Calculated properties

amorphous InGaZnO4 of low density (4.75 g/cm³), O atom (bonded to 2 In and 1 Ga at 1.82 to 2.22 Å) (the higher in coupling of 2 such), defect-free, quenched sample 2 by HSE06 on r²SCAN geometries (remark: such values missed their lab check; a learned potential made the glass) -> ¹⁷O quadrupole coupling C_Q (eQV_zz/h) 5.62 MHz
the reaction Ru(EtCp)2(g) + 28 H2O(g) → Ru(s) + 14 CO2(g) + 37 H2(g) by CCSD(T) with measured sublimation enthalpies -> enthalpy of reaction at 298 K 12.91 eV
reaction Ni(CH2CHCH2)(Cp)* → Ni(CH2CHCH2)* + (Cp)* on Al/Ni-terminated NiAl(110) precovered with 12.8 Al per nm², in-plane cell area 0.94 nm² by rev-vdW-DF2 (remark: this method puts whole depositions too far uphill; the surface itself rearranges) -> reaction energy relative to isolated adsorbed species, without coadsorbate interactions -2.25 eV
Al₀.₆₇Sc₀.₃₃N (wurtzite), Y content 12.5% of cation sites, cell and ions relaxed to zero stress, one Al₂₆Sc₁₆Y₆N₄₈ SQS cell, single ferroelectric domain by GGA-PBEsol (remark: not checked against measurements) -> C11 254 GPa, C12 149 GPa, C13 129 GPa, C33 161 GPa, C44 94 GPa
monoclinic ZrO₂ in P2₁/c, K diffusing interstitially, path: the lowest for long-range travel along one line, charge +1 by r²SCAN (remark: a rival form or path lies close; not checked against measurements) -> pressure derivative of the migration barrier, dE_m/dP 8.0 Å^3, slope of migration energy vs. tensile biaxial strain in the (001) plane -107 meV/%, dE_m/dε (uniaxial stress ∥ [100], tensile ε > 0) -67 meV/%
pristine MgO(100), Cl atom (bonded to Mo, and to Mg of the surface) of intact adsorbed MoO2Cl2, at a coverage of 0.71/nm² by HSE06 ΔSCF on r²SCAN+rVV10 geometries (remark: its lab check passed, but had no case like this; a bond of the surface opens) -> Cl 2p3/2 XPS peak position on a binding-energy scale zeroed at the adsorbate-free surface's vacuum level and calibrated with one measured line 203.26 eV
W in place of one Si atom 5.4 Å below the Si-terminated C49-TiSi2(021) surface, axes a < c < b by rev-vdW-DF2 (remark: this method missed its lab check on pure metals; the real surface would probably be partly covered by its own adatoms) -> E_sub (W replacing Si, solid W and Si as references) 1.93 eV
AlMeCl2 adsorbed on bare Mo(110), coverage 0.89 per nm², reacted: split into AlCH3 (on Mo) and 2 × Cl (on Mo), 2 Al-Cl bonds opened by rev-vdW-DF2 (remark: the same calculation in r2SCAN+rVV10 missed its lab check; counts from the monomer, though the vapour can be largely dimers; other products may be lower) -> adsorption energy of the reacted state relative to the gas-phase molecule (negative if exothermic) -3.46 eV
pristine α-Al₂O₃(0001), reaction Al* + 3 HCOOH(g) → Al vacancy holding 3 H + Al(HCOO)3(g) at a top Al atom (originally bonded to 3 O), surface area of 1.37 nm² per cell by rev-vdW-DF2//r²SCAN+rVV10 (remark: r2SCAN+rVV10 missed its lab check on which materials etch) -> energy of the overall reaction per atom removed -1.89 eV
the gas-phase dissociative ionization e⁻ + CoCl(OH) → Co(OH) + Cl⁺ + 2 e⁻ by r²SCAN-D4//ωB97X-D3(BJ) (remark: not checked against measurements) -> 0 K thermochemical limit for the reaction 17.57 eV
pristine TiN(100), reaction [C4H9O3P]H* + Hf(NMe2)4 → [C4H9O3P]Hf(NMe2)3* + HNMe2 (Hf(NMe2)4 = tetrakis(dimethylamido)hafnium) at a full inhibitor layer of butylphosphonic acid (bound by BuPO3H2 → PC4H10O3* + ½ H2; 5.6 per nm²), less one molecule per cell,, A = 1.78 nm² per cell by r²SCAN+rVV10 (remark: not checked against measurements; an unconfirmed saddle) -> transition-state energy relative to the separated reactants 0.93 eV, activation energy from the adsorbed state 1.52 eV
OH on Si-CH₃-terminated α-cristobalite SiO₂(101) (4.9 Si-CH₃ per nm²), coverage 0.61 × 10¹⁴ cm⁻², molecular state by r²SCAN+rVV10 (remark: not checked against measurements; at best metastable, as a reacted form is lower in r2SCAN+rVV10) -> electronic adsorption energy ΔE_ads, exothermic negative -0.38 eV
fluorinated m-HfO₂(1̄11) with 18.3 F/nm², ligand transfer F* + SiCl4 → Cl* + SiFCl3, which hands Cl to a top Hf atom (originally bonded to 5 F and 3 O), surface area of 1.31 nm² per cell by r²SCAN+rVV10 (remark: this method missed its lab check on barriers; other bonds change too; the product has a lower form; the starting site has a lower form; the surface is metastable, as it has a lower form) -> overall energy barrier, desorption included (largest energy rise from any state to any later state) 1.20 eV
a-In-Ga-Zn-O (In:Ga:Zn = 1:3:2) containing an H_i defect, charge -1, H bonded to an O whose neighbours are Zn at 2.13 Å, In at 2.24 Å, In at 2.31 Å, next O at 2.28 Å from the H by r²SCAN (remark: a learned potential made the glass; this method's wavenumbers just missed their lab check) -> harmonic wavenumber of the O–H stretching mode 3622 cm^-1, O–H bond distance 0.974 Å, Bader charge of the hydrogen atom 0.59 e
monoclinic P21/c HfO₂ with 12.5% cation-site Al doping and 3.12% of O sites vacant for charge compensation, zero stress, one Hf₂₈Al₄O₆₂ special quasirandom structure (SQS) by r²SCAN+rVV10 -> average transverse effective charge Z*_T of Al 3.37 e, average transverse effective charge Z*_T of Hf 5.04 e, average transverse effective charge Z*_T of O -2.49 e
4H-SiC in P63mc, Ta on Si's site, on the quasi-cubic site of Si, net spin 1 μB at charge 0 and 2 μB at charge -1 by DD-r²SCAN (remark: such values missed their lab check) -> vertical excitation energy from the defect level to the CBM, initial charge state -1 0.60 eV, vertical emission energy for radiative hole capture at charge state -1 2.90 eV
Sc-doped ZnO (P63mc, 2.78% of Zn sites substituted, 1.2×10²¹ cm⁻³), regularly spaced neutral dopants, constrained to the pristine r2SCAN cell, no SO coupling by r²SCAN (remark: not checked against measurements) -> rigid-band Fermi level above the CBM of the pristine host at the same electron density 1.216 eV, DOS at the Fermi level in the rigid-band approximation (undoped host, same electron density) 2e+21 per eV per cm³
Si(100)-(2×1) surface with every surface dimer terminated by one Cl per atom, etch step (*Ge)SiCl3 + *Ge-Cl → *Ge-*Ge + SiCl4(g) (SiCl4 leaving, with a neighbour's Cl; once the site has reacted with 2 Cl2; Ge in place of three of the site's Si neighbours), surface area of 1.18 nm² per cell by rev-vdW-DF2//r²SCAN+rVV10 (remark: r2SCAN+rVV10 missed its lab check on barriers; includes the strain of a crowded layer) -> activation energy barrier 0.31 eV
gas-phase dissociative ionization e⁻ + MoOCl(OtBu) → MoOCl⁺ + OtBu + 2 e⁻ by r²SCAN-D4//ωB97X-D3(BJ) (remark: not checked against measurements) -> 0 K thermochemical limit for the reaction 12.55 eV
uncovered (110) face of tungsten, surface W atom (bonded to 10 W, and to N of the adsorbate; 0.2 Å above the adsorbate-free surface's top heavy atom; one of 3 alike) beside intact adsorbed HfCp(NMe2)3, at a coverage of 0.88/nm² by r²SCAN on r²SCAN+rVV10 geometries -> Bader effective charge of tungsten in the ground state 0.19 e, Bader charge on W in the core-hole state, including the charge of the hole -0.41 e, spread of the W 4f7/2 initial-state shifts across like atoms (highest minus lowest) 0.09 eV
polar orthorhombic (Pca21) HfO2 with Ga on 12.5% of the cation sites and Nb on 12.5% of the cation sites, stress-free, one quasi-random Hf24Ga4Nb4O64 cell, uniform polarization reversal with the polar and spacer layers swapping roles by HSE06 on r²SCAN+rVV10 geometries (remark: not checked against measurements; may be too low, as this method's own top may lie elsewhere) -> energy barrier for polarization reversal 0.3 meV per formula unit
NbS₃-HP in P2₁/m, r2SCAN-optimized geometry with lattice parameters b < a < c by HSE06 (remark: without dispersion, so weakly bound layers or chains may lie too far apart) -> product of bulk resistivity and electron mean free path ρ_0λ (constant λ, conductivity averaged over directions) 67.0 ×10⁻¹⁶ Ω m²
gas-phase ion-pair formation e⁻ + BMeI2 → BMeI⁺ + I⁻ + e⁻ by ωB97M-V//ωB97X-D3(BJ) (remark: not checked against measurements) -> 0 K thermochemical limit for the reaction 6.98 eV
gas-phase reaction GeF(OH)3 → GeF(OH)2 + OH by a collision-limit estimate on r²SCAN-D4//PBE0-D3(BJ) (remark: not checked against measurements) -> common logarithm of an upper bound on the high-pressure-limit rate constant in s⁻¹ at 200 °C -27.8, common logarithm of an upper bound on the high-pressure-limit rate constant in s⁻¹ at 300 °C -19.9, common logarithm of an upper bound on the high-pressure-limit rate constant in s⁻¹ at 400 °C -14.3